Calculated properties

With DFT-r2SCAN, we obtain for tetragonal Ca-Zr-Ti-Ir compound CaZrTiIr2 [I-4m2] an imaginary part of the interband dielectric function at 3 eV of 11 and an imaginary part of the interband dielectric function at 5 eV of 13.

With DFT-r2SCAN, we obtain for hexagonal Ca-Mg-Cu compound CaMg3Cu2 [P6/mmm] an imaginary part of the interband dielectric function at 3 eV of 4.1 and an imaginary part of the interband dielectric function at 5 eV of 3.0.

Calculations on tetragonal GeNbTe [P4/nmm] with r2SCAN+rVV10 yield an imaginary part of the interband dielectric function at 3 eV of 14 and an imaginary part of the interband dielectric function at 5 eV of 17.

With r2SCAN+rVV10, we obtain for Ag3TeSe2 [P21/m] an imaginary part of the interband dielectric function at 3 eV of 4.8 and an imaginary part of the interband dielectric function at 5 eV of 8.0.

With r2SCAN+rVV10, we obtain for tetragonal Ba-Mg-Au-Bi compound Ba2MgAu3Bi4 [P-4m2] an imaginary part of the interband dielectric function at 0.5 eV of 21, an imaginary part of the interband dielectric function at 0.75 eV of 20, an imaginary part of the interband dielectric function at 1 eV of 10, an imaginary part of the interband dielectric function at 1.25 eV of 13, an imaginary part of the interband dielectric function at 1.5 eV of 19 and an imaginary part of the interband dielectric function at 2 eV of 18.

With DFT-r2SCAN, we obtain for tetragonal Hf-Ti-Mn compound HfTi3Mn4 [P4/mmm] an imaginary part of the interband dielectric function at 3 eV of 15 and an imaginary part of the interband dielectric function at 5 eV of 9.7.

With DFT-r2SCAN, we obtain for La4CuZn3 [P4/mmm] an imaginary part of the interband dielectric function at 3 eV of 7.7 and an imaginary part of the interband dielectric function at 5 eV of 6.9.

With DFT-r2SCAN, we obtain for tetragonal Ir-Cu-In compound IrCuIn4 [P4/mmm] an imaginary part of the interband dielectric function at 3 eV of 15 and an imaginary part of the interband dielectric function at 5 eV of 5.3.